- P63mc AlN(11-20) on Cm ScAl3N4(010) [wurtzite (11-20)]: r²SCAN+rVV10 ideal work of separation (W_sep) 4.63 J m-2, minimum atom–atom distance between film and substrate 1.87 Å, interfacial dipole energy 0.89 eV
- CdPSe3 on In2Se3-oct: r²SCAN+rVV10 interface binding energy 12.33 meV/Å², interfacial distance 3.522 Å, interface dipole potential step -0.09 eV
- cubic SrTiO3(110) on top of hexagonal YSF(10-10): r²SCAN+rVV10 with HSE06 band edges valence band offset (SrTiO3 relative to YSF) -1.37 eV, conduction band offset (SrTiO3 relative to YSF) -1.57 eV
- junction between GaAs and Al0.8125Ga0.1875P0.625Sb0.375, (001) orientation, at the in-plane lattice constant of GaAs: HSE06 + SOC conduction band offset (Al0.8125Ga0.1875P0.625Sb0.375 relative to GaAs) 0.083 eV, valence band offset (GaAs relative to Al0.8125Ga0.1875P0.625Sb0.375) -0.009 eV, calculated band gap of GaAs 1.304 eV, calculated band gap of Al0.8125Ga0.1875P0.625Sb0.375 1.378 eV
- largely disordered Pb3V/amorphous HfO2 stack, interfacial oxygen 2 nm⁻²: r²SCAN with HSE06 band edges (remark: a learned potential made the glass; doubtful) hole barrier height 3.693 eV
- Pt3Zn on a 4H-SiC(0001) substrate: r²SCAN with HSE06 band edges (remark: this method failed its lab check) electron barrier height 1.85 eV, hole barrier height 1.29 eV
- tetragonal TaAs(101) on cubic InAs(110): r²SCAN+rVV10 (remark: this method failed a lab check: work of separation) ideal work of separation (W_sep) 1.84 J m-2
- Pt2Si on Si(110): r²SCAN interfacial energy 0.60 J m-2
- tetragonal ZnGeAs2(110) on top of tetragonal Si3Ge(112) [diamond structure (110)]: HSE06 (remark: not checked against measurements) valence band offset (ZnGeAs2 relative to Si3Ge) -0.06 eV, conduction band offset (ZnGeAs2 relative to Si3Ge) 0.15 eV
- cubic TiC(100) on tetragonal PtS(101): r²SCAN+rVV10 minimum atom–atom distance between film and substrate 1.74 Å, interfacial dipole energy -0.49 eV
- YAg on a ZnO(0001) substrate: r²SCAN interfacial energy -5.48 J m-2
- Ti on a GaN(000-1) substrate: r²SCAN interfacial energy -5.62 J m-2
- P4/mmm NbRu(110) on Fd-3m YNi2(111): r²SCAN+rVV10 ideal work of separation (W_sep) 3.62 J m-2, minimum atom–atom distance between film and substrate 2.36 Å, contact potential difference 0.82 eV
- junction between AlN and Al0.625Ga0.375N, (10−10) orientation, at the in-plane lattice constant of AlN: HSE06 + SOC conduction band offset (Al0.625Ga0.375N relative to AlN) -0.551 eV, calculated band gap of AlN 5.635 eV, calculated band gap of Al0.625Ga0.375N 4.707 eV
- junction between In0.6875Ga0.3125P and GaAs0.8125P0.1875, (001) orientation, at the in-plane lattice constant of GaAs: HSE06 + SOC conduction band offset (GaAs0.8125P0.1875 relative to In0.6875Ga0.3125P) 0.108 eV, valence band offset (In0.6875Ga0.3125P relative to GaAs0.8125P0.1875) -0.319 eV, calculated band gap of In0.6875Ga0.3125P 1.670 eV, calculated band gap of GaAs0.8125P0.1875 1.459 eV
- junction between NaNbO3 and AgTaO3, (001) orientation, at the in-plane lattice constant of LaAl0.5Sc0.5O3: a dielectric-dependent hybrid + SOC valence band offset (NaNbO3 relative to AgTaO3) -0.647 eV, calculated band gap of NaNbO3 3.411 eV, calculated band gap of AgTaO3 3.316 eV
- ZrSiSe–single-layer BiOI interface: r²SCAN+rVV10 unrelaxed separation energy per unit area 0.232 J m-2, vertical separation d_z at the interface 3.608 Å, WF of the contact 4.901 eV, vacuum level (VL) shift due to the added sheet -0.033 eV
- Al(001)/B-terminated ScB2(0001) interface: r²SCAN+rVV10 separation work 4.11 J m-2, metal–substrate work of adhesion W_a (not exceeding 2σ_metal) 2.39 J m-2, contact angle 0 degrees, film–substrate separation 1.71 Å
- Fe(110)/SrO-terminated SrTiO3(001) interface: r²SCAN+rVV10 (remark: this method failed a lab check: a work of adhesion's change between two substrates) separation work 1.13 J m-2, metal–substrate work of adhesion W_a (not exceeding 2σ_metal) 1.13 J m-2, contact angle 127 degrees
- Ni2Si on a CdZnTe2(001) substrate: r²SCAN interfacial energy 1.24 J m-2
- α-CaF2(110) on cubic Ir(110): r²SCAN+rVV10 (remark: an idealized interface; this method failed its lab check) relaxed-ion A/C of the interface 0.1 m²/F, excess equivalent oxide thickness Δt_eq with ions relaxed in the field 0.0 Å
- Au impurity in Ni at T = 400 K: r²SCAN Gibbs energy of GB segregation -0.609 eV, ΔE_seg (deepest site) -0.970 eV, volume change per dissolved impurity atom 7.645 Å³
- body-centered cubic Nb(110) on cubic Y3Al5O12(110): r²SCAN+rVV10 minimum atom–atom distance between film and substrate 1.98 Å
- P42/mnm V8N(100) on Ia-3 Gd2O3(110): r²SCAN+rVV10 (remark: this method failed a lab check: work of separation) ideal work of separation (W_sep) 1.99 J m-2